Computed values

[r2SCAN+rVV10] Sc2SiTe (R-3m, no. 166): shear modulus = 45 GPa, Young's modulus = 112 GPa